Calculated properties

Ba8IrPtAu2 [P2/m]
functional: r2SCAN
E_f: -0.54 eV atom⁻¹

trigonal RuMnCaO6 [P312]
functional: r2SCAN+U
E_f: -1.87 eV atom⁻¹